First-principles data

PBE0-D3(BJ)//ωB97X-D3(BJ) predicts that Br atom elimination upon electron attachment to isolated GaBr3(C2H4) yielding GaBr2(C2H4)⁻ as fragments held weakly together (remark: not checked against measurements) has a thermochemical threshold at 0 K of 0.70 eV. B2GP-PLYP-D3(BJ)//ωB97X-D3(BJ) predicts that the gas-phase dissociative electron attachment e⁻ + TaCl4(NHMe) → TaCl3(NHMe) + Cl⁻ (remark: not checked against measurements) has a thermochemical threshold at 0 K of 0.45 eV. r2SCAN-D4//ωB97X-D3(BJ) predicts that the gas-phase ion-pair formation e⁻ + HfCl3(OSiMe3) → HfCl3⁻ + OSiMe3⁺ (rearranged) + e⁻ (remark: not checked against measurements) has a thermochemical threshold at 0 K of 11.06 eV. ωB97M-V//ωB97X-D3(BJ) predicts that ZrF3⁻ formation by electron attachment to gas-phase ZrHF3 with loss of a neutral hydrogen atom (remark: not checked against measurements) has a thermochemical threshold at 0 K of 2.15 eV. CCSD(T)//ωB97X-D3(BJ) predicts that SeF⁻ formation by electron attachment to gas-phase SeF2 with loss of a neutral fluorine atom (remark: not checked against measurements) has a thermochemical threshold at 0 K of 1.33 eV. B2GP-PLYP-D3(BJ)//ωB97X-D3(BJ) predicts that the gas-phase ion-pair formation e⁻ + IrF(CO)3 → IrF(CO)2⁻ + CO⁺ + e⁻ (remark: not checked against measurements) has a thermochemical threshold at 0 K of 13.50 eV. r2SCAN-D4//ωB97X-D3(BJ) gives the gas-phase dissociative ionization e⁻ + TeMe(vinyl) → Te(vinyl)⁺ + CH3 + 2 e⁻ (remark: not checked against measurements) a thermochemical threshold at 0 K of 10.22 eV. r2SCAN-D4//ωB97X-D3(BJ) gives the gas-phase dissociative ionization e⁻ + SnF4(OMe2) → SnF3(OMe2)⁺ + F + 2 e⁻ (remark: not checked against measurements) a thermochemical threshold at 0 K of 12.52 eV. r2SCAN-D4//ωB97X-D3(BJ) gives the formation of the NH3⁺/InH2⁻ ion pair in electron collisions with free InH2(NH3) molecules (remark: not checked against measurements) a thermochemical threshold at 0 K of 9.25 eV. PBE0-D3(BJ)//ωB97X-D3(BJ) predicts that the gas-phase ion-pair formation e⁻ + SiMe3(Me-amd) → SiMe2(Me-amd)⁺ + CH3⁻ + e⁻ (Me-amd: N,N'-dimethylacetamidinato) (remark: not checked against measurements) has a thermochemical threshold at 0 K of 7.53 eV. CCSD(T)//ωB97X-D3(BJ) gives the O⁻ + LaBr⁺ ion-pair channel of gas-phase LaOBr under electron impact (remark: not checked against measurements) a thermochemical threshold at 0 K of 12.12 eV. r2SCAN-D4//ωB97X-D3(BJ) predicts that the gas-phase dissociative ionization e⁻ + MoO2(NEtMe) → MoO2 + NEtMe⁺ (rearranged) + 2 e⁻ (remark: not checked against measurements) has a thermochemical threshold at 0 K of 9.15 eV. PBE0-D3(BJ)//ωB97X-D3(BJ) predicts that the gas-phase dissociative electron attachment e⁻ + Si(OMe)3(O2CH) → Si(OMe)2(O2CH)⁻ (rearranged) + OCH3 (remark: not checked against measurements) has a thermochemical threshold at 0 K of 3.05 eV. r2SCAN-D4//ωB97X-D3(BJ) predicts that the gas-phase ion-pair formation e⁻ + GaMe2(O2CH) → GaMe2⁺ + O2CH⁻ + e⁻ (remark: not checked against measurements) has a thermochemical threshold at 0 K of 7.58 eV. CCSD(T)//ωB97X-D3(BJ) gives the gas-phase dissociative electron attachment e⁻ + MoO(OMe) → MoO⁻ + OCH3 (remark: not checked against measurements; some of this molecule's thresholds have a large triples correction; a ground state's spin is unsure) a thermochemical threshold at 0 K of 3.39 eV. r2SCAN-D4//ωB97X-D3(BJ) predicts that the electron-attachment-induced cleavage of vapor-phase ZnCl2 into neutral ZnCl and the atomic chlorine anion (remark: not checked against measurements) has a thermochemical threshold at 0 K of 0.79 eV.